Computed values

Formula  Space group  System  Method  Remark  Result
amorphous In-Ga-Zn oxide (In:Ga:Zn = 3:1:2)  -  Zn atom (bonded to 4 O; 3.23 Å from the defect) at an O vacancy (charge +2; the missing O was bonded to 3 In; nearest metals In at 2.5 Å, In at 2.6 Å, In at 3.0 Å, Zn at 3.2 Å and Zn at 3.4 Å)  LAK on r2SCAN geometries  such values missed their lab check; a learned potential made the glass  C_Q (e²qQ/h) of ⁶⁷Zn 22.2 MHz
4H-silicon carbide  -  F_C-Ge_Si pair, 4H polytype, charge +3, on the C site with 4 Si at 1.88 to 1.90 Å and the Si site with 4 C at 1.89 to 1.90 Å, atom: Ge with 3 C at 1.89 Å and 1 F at 2.36 Å, part of the defect  PBEsol ΔSCF on r2SCAN geometries  such values missed their lab check  Ge 2p core-level shift with respect to Ge_Si in the 0 charge state 1.91 eV
HfO2  Pca21  Ti on Hf's site next to interstitial O, charge -1, spin 1/2, about C1 symmetry, nucleus: Ti with 7 O at 1.86 to 2.44 Å, part of the defect, 2.96 Å from the atom with the most spin  PBEsol on HSE06 geometries  transition-metal guests' couplings missed their lab check; this charge is never the stable one; the electron may be partly the host's own  isotropic part of the ⁴⁷Ti hyperfine tensor 1.58 MHz; dipolar hyperfine constant T for ⁴⁷Ti (A∥ = a_iso + 2T) 0.20 MHz
three-step thermal ALD of Pt on the Pt(111) surface with sequential PtF₆, HI and H₂ exposures  -  doses: 10 Pa for 2 s then 100 Pa for 10 s then 100 Pa for 10 s, with 5 s purges  a mean-field microkinetic model on optB88-vdW//rev-vdW-DF2 (worse than guessing on published processes)  this model missed its lab check; no growth of Pt; that may be false, as this functional puts deposition too far uphill  net Pt gain per ALD cycle at a substrate temperature of 200 °C 0.00 atoms/nm²
cobalt disilicide  Fm3̄m  Bᵢ defect, most stable site, B replaces Co and kicks it off its lattice site, B bonded to 8 Si, displaced Co off-lattice  r2SCAN  -  net Bader charge of boron -1.62 e; Bader atomic volume of boron 12.7 Å3
an O vacancy with added H near the interface of amorphous Al2O3 on amorphous InGa3Zn2O8  -  2.0 Å into the amorphous Al2O3 from interface 1  r2SCAN  one site in one model; the defect moves or rebonds away from this site; an unsure charge correction; a lower structure may be missing; the passivant doesn't stay bonded at the defect; includes a wider rearrangement of the stack; not checked against measurements  energy released on binding a free H atom, with the Fermi level at the valence-band maximum of amorphous InGa₃Zn₂O₈ 4.74 eV; energy gain on capture of a free H atom (positive if bound), Fermi level at the centre of the a-InGa₃Zn₂O₈ gap 3.88 eV; energy gain on capture of a free H atom (positive if bound), Fermi level at the a-InGa₃Zn₂O₈ conduction band minimum 3.03 eV
gas-phase formation of RhF₃ and HCl from RhClF₂ and HF by protonolysis  -  -  CCSD(T)//ωB97X-D3(BJ)  the same calculation in ωB97M-V missed its lab check on transition metals' reaction enthalpies  ΔrH(298 K) 90.8 kJ/mol
interfacial F in the Ru(0001)/Ti(0001) coincidence cell  -  one solute atom per 1.01 nm², with Ti strained 2.2% and 2.2% to fit a 16:13 surface-cell match at 13.9° rotation  RPBE  the same calculation in r2SCAN missed its lab check; an idealized interface, with no sites tried inside the Ti; a lower structure may exist; a lower, rearranged form isn't counted; the conductor would break within itself first  Rice-Wang change in work of separation per solute atom, solute on the Ru fracture surface (negative if embrittling) 0.11 eV
wurtzite GaN alloyed with Lu at 33.3% of the cation sites  -  (0001) epitaxial film, biaxial strain of -3%, alloy modelled by one Ga₃₂Lu₁₆N₄₈ SQS, spatially uniform P reversal passing through hexagonal BN-like layers  PBEsol  not checked against measurements  polarization reversal barrier 457.6 meV per formula unit; energy of the switched state referenced to the as-built state, dopants staying on the same sites 2.5 meV per formula unit; c-axis spontaneous polarization, half the polarization change on switching 126.3 μC/cm2
gas-phase formation of W(OOH)Br₄ and HBr from WBr₅ and H₂O₂ by protonolysis  -  -  r2SCAN-D4//ωB97X-D3(BJ)  the same calculation in ωB97M-V missed its lab check on activation energies; strong spin-orbit coupling is left out  enthalpic barrier at 298 K from infinitely separated reactants along the doublet reaction path -4.1 kJ/mol
orthorhombic Hf0.5Zr0.5O2(100) on amorphous SiO2  -  O atom (bonded to 2 Hf at 2.05 to 2.59 Å and 2 Zr at 2.08 to 2.12 Å; 2.8 Å from the defect's centre; 2.9 Å into the orthorhombic Hf0.5Zr0.5O2 from the interface) at an O vacancy (charge 0; 4.5 Å into the orthorhombic Hf0.5Zr0.5O2 from the interface) in a stack  PBEsol ΔSCF on HSE06 geometries  atoms' shifts narrowly missed their lab check; one small model of the interface; the alloy is an ordered stand-in  ΔBE (O 1s, same atom, with defect minus without) 0.01 eV; O 1s ΔBE, initial-state part (with defect minus without, same atom) 0.07 eV; core-hole screening contribution to the O 1s shift with respect to the same atom in the absence of the defect -0.06 eV
germanium  Fd3̄m  ordered Si-for-Ge substitution (1 per 32 Ge sites), cell formula Ge₃₁Si, SG I4̄3m, charge 0, tensile axis [111], other σij = 0  PBEsol  not checked against measurements; earlier instabilities weren't tested  ideal tensile strength (ITS, first local maximum in true stress) 13.9 GPa; engineering strain at the peak of the tensile stress–strain curve 17.5 %; solute-induced relative change in the host's ideal strength in tension 2.0 %